Relaxed structures from a DFT study of the reaction O-H* + GeCl4 + NH3 → O-GeCl3* + NH3·HCl (first ligand exchange) on α-cristobalite SiO2(101) with 4.9 single silanols per nm²

They can include metastable forms, forms that only their symmetry keeps from distorting, and reference structures, such as a clean host or a free molecule. Many lattices were held, and may come from another functional. Learned potentials proposed many of the starting structures, and made any amorphous part.

A slab (16 H, 64 O and 32 Si atoms), relaxed in r2SCAN+rVV10 with the first 40 atoms held:
112
Lattice="12.8567 0 0 -2.0524 12.6918 0 0 0 25" pbc="T T F"
H 7.08 2.814 6
H 3.353 5.987 6
H -0.375 9.16 6
H 8.755 12.333 6
H 1.73 0.184 6.474
H 10.859 3.357 6.474
H 7.132 6.53 6.474
H 3.405 9.703 6.474
O 5.86 1.102 7.332
O 2.133 4.275 7.332
O 11.262 7.448 7.332
O 7.535 10.621 7.332
Si 6.589 2.542 7.355
Si 2.862 5.715 7.355
Si -0.866 8.888 7.355
Si 8.264 12.061 7.355
Si 2.254 0.294 7.843
O 9.266 0.518 7.774
Si 11.383 3.467 7.843
O 5.539 3.691 7.774
Si 7.656 6.64 7.843
O 1.812 6.864 7.774
Si 3.929 9.813 7.843
O 10.942 10.037 7.774
O 0 2.816 7.898
O 9.129 5.989 7.898
O 5.402 9.162 7.898
O 1.675 12.335 7.898
Si 5.232 0.017 8.345
O 2.383 1.84 8.29
Si 1.505 3.19 8.345
O 11.512 5.013 8.29
Si 10.634 6.363 8.345
O 7.785 8.186 8.29
Si 6.907 9.536 8.345
O 4.058 11.358 8.29
O 7.806 2.577 8.414
O 4.078 5.75 8.414
O 0.351 8.923 8.414
O 9.48 12.096 8.414
Si 9.102 1.719 8.846
Si 5.381 4.893 8.85
O 10.41 2.669 8.868
O 6.681 5.85 8.866
Si 1.651 8.066 8.857
O 2.955 9.02 8.867
Si 10.776 11.239 8.852
O -0.773 12.191 8.869
O 5.268 0.642 9.831
O 1.548 3.793 9.844
O 10.679 7.014 9.819
O 6.916 10.181 9.825
O 8.87 1.14 10.333
O 5.21 4.307 10.346
O 1.456 7.504 10.36
O 10.543 10.68 10.35
O 9.273 5.295 11.204
Si 4.626 0.389 11.285
O 0.126 2.12 11.294
Si 0.916 3.534 11.304
Si 10.025 6.729 11.26
O 5.498 8.513 11.263
Si 6.278 9.932 11.284
O 1.766 11.676 11.271
O 3.607 1.602 11.615
O -0.101 4.742 11.639
O 8.981 7.905 11.616
O 5.265 11.132 11.655
Si 9.413 1.324 11.843
Si 5.726 4.531 11.865
Si 1.954 7.688 11.894
Si 11.064 10.822 11.876
O 10.873 0.646 11.976
O -0.313 10.2 12.004
O 7.197 3.909 12.101
O 3.428 7.064 12.091
O 9.583 2.883 12.236
O 5.829 6.094 12.238
Si 8.749 4.263 12.346
O 2.058 9.246 12.315
O -1.675 12.372 12.344
O 5.784 0.404 12.411
Si 12.386 1.057 12.356
O 2.074 3.532 12.438
O 11.19 6.744 12.382
Si 4.966 7.455 12.378
O 7.47 9.935 12.378
Si 1.206 10.615 12.368
O 8.387 0.585 12.841
Si 3.438 2.727 12.768
O 4.689 3.748 12.83
Si -0.349 5.887 12.759
O 0.92 6.882 12.845
Si 8.758 9.039 12.754
O 10.052 10.009 12.841
Si 5.073 12.267 12.802
O 12.502 1.8 13.806
O 8.972 4.949 13.809
O 5.107 8.088 13.863
O 1.386 11.227 13.862
H 1.158 12.152 14.014
H 9.883 4.928 14.14
O 3.29 1.977 14.209
O -0.715 5.182 14.184
H 6.001 8.252 14.193
O 8.402 8.333 14.175
H 8.714 7.431 14.312
O 4.951 11.642 14.286
H -0.293 4.333 14.365
H 4.259 10.99 14.438
H 12.382 1.261 14.592
H 4.004 2.123 14.836

A slab (16 H, 64 O and 32 Si atoms), relaxed in r2SCAN+rVV10 with the first 40 atoms held:
112
Lattice="12.8567 0 0 -2.0524 12.6918 0 0 0 25" pbc="T T F"
H 7.08 2.814 6
H 3.353 5.987 6
H -0.375 9.16 6
H 8.755 12.333 6
H 1.73 0.184 6.474
H 10.859 3.357 6.474
H 7.132 6.53 6.474
H 3.405 9.703 6.474
O 5.86 1.102 7.332
O 2.133 4.275 7.332
O 11.262 7.448 7.332
O 7.535 10.621 7.332
Si 6.589 2.542 7.355
Si 2.862 5.715 7.355
Si -0.866 8.888 7.355
Si 8.264 12.061 7.355
Si 2.254 0.294 7.843
O 9.266 0.518 7.774
Si 11.383 3.467 7.843
O 5.539 3.691 7.774
Si 7.656 6.64 7.843
O 1.812 6.864 7.774
Si 3.929 9.813 7.843
O 10.942 10.037 7.774
O 0 2.816 7.898
O 9.129 5.989 7.898
O 5.402 9.162 7.898
O 1.675 12.335 7.898
Si 5.232 0.017 8.345
O 2.383 1.84 8.29
Si 1.505 3.19 8.345
O 11.512 5.013 8.29
Si 10.634 6.363 8.345
O 7.785 8.186 8.29
Si 6.907 9.536 8.345
O 4.058 11.358 8.29
O 7.806 2.577 8.414
O 4.078 5.75 8.414
O 0.351 8.923 8.414
O 9.48 12.096 8.414
Si 10.781 11.239 8.85
Si 9.107 1.72 8.852
O 10.409 2.675 8.866
Si 5.377 4.893 8.857
O 6.68 5.848 8.867
Si 1.647 8.066 8.851
O 2.956 9.016 8.869
O -0.772 12.194 8.866
O 5.271 0.639 9.835
O 1.543 3.842 9.818
O 10.639 7.008 9.824
O 6.939 10.151 9.837
O 1.404 7.506 10.346
O 10.586 10.665 10.344
O 8.927 1.139 10.35
O 5.178 4.327 10.358
O 0.097 2.153 11.204
O 1.786 11.624 11.23
Si 4.609 0.357 11.275
Si 0.875 3.574 11.256
O 9.205 5.35 11.263
Si 9.992 6.767 11.281
O 5.481 8.496 11.282
Si 6.292 9.899 11.29
O 3.583 1.554 11.622
O -0.149 4.768 11.603
O 8.982 7.973 11.644
O 5.273 11.117 11.611
Si 9.428 1.364 11.875
Si 5.661 4.504 11.897
Si 1.928 7.657 11.869
Si 11.088 10.876 11.869
O 3.398 7.013 11.994
O 10.896 0.745 12.121
O 7.139 3.893 12.103
O -0.304 10.229 12.08
O 9.531 2.927 12.25
O -1.62 12.442 12.24
O 5.762 6.06 12.326
O 2.076 9.213 12.307
O 5.76 0.35 12.417
Si 12.446 1.122 12.354
O 2.041 3.574 12.377
Si 8.676 4.294 12.381
O 11.177 6.774 12.38
Si 4.913 7.43 12.372
O 7.439 9.919 12.426
Si 1.236 10.594 12.362
Si 3.348 2.698 12.748
Si 5.078 12.251 12.748
O 8.381 0.576 12.832
O 4.627 3.682 12.835
Si -0.382 5.889 12.753
O 0.904 6.87 12.841
Si 8.794 9.101 12.801
O 10.036 10.134 12.835
O -0.188 1.819 13.812
O 1.41 11.305 13.823
O 8.827 4.941 13.861
O 5.074 8.036 13.87
H 4.852 8.962 14.018
H 0.72 1.79 14.15
O 2.976 1.988 14.169
H 9.726 5.076 14.192
O -0.739 5.169 14.166
O 4.849 11.51 14.191
H 3.327 1.103 14.32
H -0.423 4.267 14.299
O 8.694 8.461 14.279
H 2.253 11.164 14.268
H 8.109 7.707 14.405
H 5.557 11.584 14.838

A slab (3 Cl, 1 Ge, 15 H, 64 O and 32 Si atoms), relaxed in r2SCAN+rVV10 with the first 40 atoms held:
115
Lattice="12.8567 0 0 -2.0524 12.6918 0 0 0 25" pbc="T T F"
H 7.08 2.814 6
H 3.353 5.987 6
H -0.375 9.16 6
H 8.755 12.333 6
H 1.73 0.184 6.474
H 10.859 3.357 6.474
H 7.132 6.53 6.474
H 3.405 9.703 6.474
O 5.86 1.102 7.332
O 2.133 4.275 7.332
O 11.262 7.448 7.332
O 7.535 10.621 7.332
Si 6.589 2.542 7.355
Si 2.862 5.715 7.355
Si -0.866 8.888 7.355
Si 8.264 12.061 7.355
Si 2.254 0.294 7.843
O 9.266 0.518 7.774
Si 11.383 3.467 7.843
O 5.539 3.691 7.774
Si 7.656 6.64 7.843
O 1.812 6.864 7.774
Si 3.929 9.813 7.843
O 10.942 10.037 7.774
O 0 2.816 7.898
O 9.129 5.989 7.898
O 5.402 9.162 7.898
O 1.675 12.335 7.898
Si 5.232 0.017 8.345
O 2.383 1.84 8.29
Si 1.505 3.19 8.345
O 11.512 5.013 8.29
Si 10.634 6.363 8.345
O 7.785 8.186 8.29
Si 6.907 9.536 8.345
O 4.058 11.358 8.29
O 7.806 2.577 8.414
O 4.078 5.75 8.414
O 0.351 8.923 8.414
O 9.48 12.096 8.414
Si 10.775 11.238 8.849
Si 9.108 1.719 8.855
O 10.409 2.676 8.865
Si 5.379 4.893 8.853
O 6.681 5.849 8.866
Si 1.651 8.065 8.853
O 2.953 9.023 8.868
O -0.772 12.187 8.869
O 5.253 0.642 9.837
O 1.527 3.827 9.826
O 10.669 7.011 9.82
O 6.927 10.183 9.821
O 10.526 10.661 10.336
O 8.932 1.147 10.355
O 5.192 4.323 10.355
O 1.465 7.484 10.351
O 0.11 2.131 11.25
O 9.222 5.322 11.21
O 5.469 8.511 11.221
Si 4.609 0.406 11.297
Si 0.868 3.564 11.271
Si 9.993 6.746 11.254
Si 6.258 9.928 11.263
O 1.735 11.696 11.258
O 3.604 1.622 11.648
O -0.163 4.761 11.612
O 8.96 7.938 11.59
O 5.242 11.13 11.614
Si 9.41 1.355 11.891
Si 5.682 4.539 11.885
Si 1.934 7.684 11.889
Si 11.035 10.833 11.86
O -0.35 10.182 11.999
O 10.882 0.74 12.138
O 7.153 3.926 12.125
O 3.412 7.093 12.143
O 9.532 2.921 12.272
O 5.797 6.105 12.262
O 2.031 9.254 12.273
Si 1.169 10.614 12.313
O -1.665 12.388 12.27
O 5.763 0.393 12.427
Si 12.434 1.092 12.385
O 2.034 3.604 12.391
Si 8.701 4.3 12.364
O 11.151 6.767 12.385
Si 4.96 7.481 12.371
O 7.423 9.932 12.385
Si -0.391 5.897 12.748
Si 8.732 9.055 12.743
O 8.35 0.584 12.83
Si 3.364 2.767 12.771
O 4.636 3.761 12.844
O 0.886 6.889 12.832
O 10.011 10.044 12.832
Si 5.053 12.242 12.785
O -0.185 1.766 13.849
O 8.924 5.015 13.814
O 5.181 8.181 13.826
O 1.317 11.323 13.774
H 0.723 1.731 14.186
O 2.992 2.117 14.215
H 9.824 4.959 14.168
O -0.753 5.197 14.173
H 6.093 8.186 14.156
O 8.383 8.322 14.155
O 4.88 11.54 14.231
H 8.706 7.42 14.276
H 4.843 10.576 14.266
H -0.334 4.353 14.379
H 3.588 1.483 14.629
Ge 1.237 10.754 15.416
Cl 2.591 9.168 15.738
Cl -0.742 10.131 15.824
Cl 1.748 12.434 16.602

A slab (3 Cl, 1 Ge, 15 H, 64 O and 32 Si atoms), relaxed in r2SCAN+rVV10 with the first 40 atoms held:
115
Lattice="12.8567 0 0 -2.0524 12.6918 0 0 0 25" pbc="T T F"
H 7.08 2.814 6
H 3.353 5.987 6
H -0.375 9.16 6
H 8.755 12.333 6
H 1.73 0.184 6.474
H 10.859 3.357 6.474
H 7.132 6.53 6.474
H 3.405 9.703 6.474
O 5.86 1.102 7.332
O 2.133 4.275 7.332
O 11.262 7.448 7.332
O 7.535 10.621 7.332
Si 6.589 2.542 7.355
Si 2.862 5.715 7.355
Si -0.866 8.888 7.355
Si 8.264 12.061 7.355
Si 2.254 0.294 7.843
O 9.266 0.518 7.774
Si 11.383 3.467 7.843
O 5.539 3.691 7.774
Si 7.656 6.64 7.843
O 1.812 6.864 7.774
Si 3.929 9.813 7.843
O 10.942 10.037 7.774
O 0 2.816 7.898
O 9.129 5.989 7.898
O 5.402 9.162 7.898
O 1.675 12.335 7.898
Si 5.232 0.017 8.345
O 2.383 1.84 8.29
Si 1.505 3.19 8.345
O 11.512 5.013 8.29
Si 10.634 6.363 8.345
O 7.785 8.186 8.29
Si 6.907 9.536 8.345
O 4.058 11.358 8.29
O 7.806 2.577 8.414
O 4.078 5.75 8.414
O 0.351 8.923 8.414
O 9.48 12.096 8.414
Si 9.11 1.723 8.846
O 10.41 2.679 8.865
Si 5.378 4.891 8.854
O 6.679 5.849 8.865
Si 1.65 8.065 8.854
O 2.953 9.02 8.867
Si 10.778 11.238 8.854
O -0.773 12.191 8.867
O 5.255 0.633 9.838
O 1.534 3.838 9.82
O 10.667 7.017 9.816
O 6.899 10.168 9.832
O 8.939 1.153 10.347
O 5.193 4.301 10.347
O 1.446 7.491 10.352
O 10.56 10.671 10.351
O 0.106 2.151 11.231
O 9.168 5.378 11.206
Si 9.979 6.779 11.25
Si 4.582 0.395 11.283
Si 0.867 3.582 11.261
O 5.447 8.538 11.301
Si 6.25 9.943 11.292
O 1.728 11.679 11.269
O 3.577 1.617 11.608
O -0.169 4.775 11.592
O 8.976 7.997 11.579
O 5.257 11.174 11.639
Si 9.431 1.412 11.867
Si 5.67 4.524 11.882
Si 1.923 7.677 11.89
Si 11.052 10.863 11.883
O 10.883 0.776 12.146
O 7.145 3.916 12.133
O 3.391 7.056 12.115
O -0.338 10.225 12.079
O 9.558 2.98 12.22
O 5.783 6.093 12.233
O 2.04 9.241 12.288
O -1.664 12.425 12.273
O 5.733 0.406 12.424
Si 12.438 1.126 12.381
O 2.029 3.616 12.386
Si 8.685 4.333 12.355
O 11.135 6.769 12.383
Si 4.928 7.455 12.401
O 7.426 9.964 12.399
Si 1.197 10.613 12.375
Si 3.347 2.749 12.747
Si -0.407 5.897 12.739
O 8.346 0.676 12.815
O 4.624 3.736 12.835
O 0.867 6.89 12.833
Si 8.739 9.091 12.754
O 10.01 10.091 12.849
Si 5.061 12.327 12.754
O -0.18 1.823 13.836
O 8.918 5.023 13.814
O 1.375 11.295 13.847
O 5.078 8.057 13.896
H 0.73 1.785 14.169
O 2.977 2.038 14.167
H 9.825 4.975 14.153
O -0.772 5.17 14.151
H 5.973 8.192 14.235
O 8.406 8.339 14.156
O 4.929 11.659 14.235
H -0.401 4.294 14.31
H 8.71 7.429 14.261
H 3.407 1.201 14.376
H 2.075 10.934 14.4
Cl 7.927 11.7 15.365
Ge 5.859 11.996 15.676
Cl 7.545 1.303 16.275
Cl 5.139 10.646 17.131
